DFT results

PBE run on tantalum titanium silicide TaTiSi₂ (space group #11) finished: ⟨d_NN⟩ (Ta site, 7-fold coordination) = 2.647 angstrom
PBEsol run on tantalum zirconium titanium silicide TaZrTi₂Si₄ (space group #6) finished: ⟨d_NN⟩ (Ta site, 7-fold coordination) = 2.649 angstrom
PBE run on Ti₃TaSi₃Ge (space group #6) finished: ⟨d_NN⟩ (Ta site, 7-fold coordination) = 2.663 angstrom
PBE run on lutetium orthotantalate (LuTaO₄) (space group #4) finished: ⟨d_NN⟩ (Ta site, 7-fold coordination) = 2.080 angstrom